compound & space group & system & functional & remark & result \\
\hline
clean (110) surface of molybdenum & - & C atom (bonded to O and Ru, and to 3 Mo of the surface; one of 3 alike) of intact adsorbed tricarbonyl(1,3-cyclohexadiene)ruthenium, coverage = 0.89/nm2 & r2SCAN ΔSCF on r2SCAN+rVV10 geometries & its lab check passed, but had no case like this & C 1s core-level binding energy relative to E$_{F}$ (calibrated against one experimental peak) 284.73 eV \\
the gas-phase dissociative electron attachment e⁻ + CoF2Cl → CoF2 + Cl⁻ & - & - & r2SCAN-D4//ωB97X-D3(BJ) & not checked against measurements & thermochemical onset at 0 K -0.85 eV \\
the gas-phase dissociative ionization e⁻ + F2 → F⁺ + F + 2 e⁻ & - & parent molecule: fluorine & ωB97M-V//ωB97X-D3(BJ) & - & thermochemical onset at 0 K 18.97 eV \\
amorphous HfAl2O5 & - & one H2O molecule & r2SCAN on r2SCAN+rVV10 geometries & not checked against measurements; a learned potential made the glass; for the intact gas, which may also react with the glass; may be too low, as a cell with no path isn't counted; in some cells the gas reacts beyond the saddle & gas permeation barrier, taken as the maximum insertion energy along the easiest path through the glass with respect to the free gas (median of 2 supercells) 1.89 eV \\
electron-induced dipolar dissociation of gaseous SiHCl$_{2}$Br into Cl⁻ and SiHClBr⁺ & - & - & B2GP-PLYP-D3(BJ)//ωB97X-D3(BJ) & not checked against measurements & thermochemical onset at 0 K 8.76 eV \\
HfZrO4 & P-1 & N on O's site, an ordered alloy, on the 2i site with 1 Hf + 2 Zr + 1 O neighbours at a mean 2.20 Å & HSE & an unsure finite-size correction; the host's gap may be too narrow; not checked against measurements & transition level ε(4+/5+) measured from the VBM 0.81 eV; transition level ε(4+/5+) measured down from the CBM 4.64 eV \\
gaseous HfCl4(C2H4) & - & name: tetrachloro(ethylene)hafnium & ωB97M-V//ωB97X-D3(BJ) & - & C-centred 2p character of the orbital holding the additional electron in the structurally relaxed anion 59 %; Hf-centred 5d character of the orbital holding the additional electron in the structurally relaxed anion 22 %; Cl-centred 3p character of the orbital holding the additional electron in the structurally relaxed anion 10 %; weight of the relaxed anion's excess-electron orbital outside the span of the occupied free-atom shells 5 %; r$_{rms}$ (added-electron orbital, anion at its optimized geometry) 1.9 Å \\
the gas-phase dissociation AlCl2(NH2)⁻ → AlCl2⁻ + NH2 & - & - & ωB97M-V//ωB97X-D3(BJ) & not checked against measurements & ΔE$_{diss}$(0 K) 2.71 eV \\
borophosphosilicate glass with three B and two P to 14 Si (modelled as Si28B6P4O75) & - & reaction P-O + H2O → P-OH + H-O of one molecule with one P-O bond, at one 1.56 Å bond picked as typical, with the attacked P bonded to 4 O, and the leaving O to 1 P and 1 Si at an angle of 147° to the bond & PBE0-D3(BJ) on r2SCAN+rVV10 geometries & the glass is a bond-switching model & calculated Γ-point band gap of the cell before the molecule is introduced 7.63 eV; calculated cell bandgap at the Γ point with the molecule adjacent, prior to reaction 7.62 eV; calculated product-state energy gap of the cell at the Gamma point 7.64 eV \\
4H-silicon carbide & No. 186 & Cu$_{\mathrm{Si}}$, 4H polytype, charge -2, spin 1/2, on the hexagonal site of Si, about Cs symmetry, nucleus: Si with 4 C at 1.81 to 1.91 Å, 3.08 Å from the atom with the most spin, mean of 2 alike & PBEsol on HSE06 geometries & - & spin density integrated over the atom's Voronoi cell 0.005 electrons \\
CuAu-type In$_{0.5}$Ga$_{0.5}$As & - & Hf$_{\mathrm{Ga}}$, In and Ga in alternate (001) planes (the real alloy is mostly random), charge +1, atom: Ga with 4 As at 2.46 to 2.50 Å, 4.2 Å from the defect & r2SCAN ΔSCF & such values missed their lab check, which had only other elements; one k-point can split like atoms by about 0.3 eV & Ga 2p binding energy shift with respect to the pristine bulk 0.24 eV; initial-state Ga 2p binding-energy shift with respect to the pristine crystal 0.24 eV; core-hole screening component of the gallium 2p XPS chemical shift vs. the defect-free crystal 0.00 eV \\
2H-tungsten disulphide & - & Au$_{\mathrm{i}}$, Δμ$_{i}$ = 0 for all elements, relative to the elemental phases & rev-vdW-DF2 with HSE06 band edges & a lower state may be missing; not checked against measurements & formation energy with the Fermi level at midgap 3.04 eV; thermodynamically stable charge state at E$_{F}$ = E$_{VBM}$ + E$_{g}$/2 1 e \\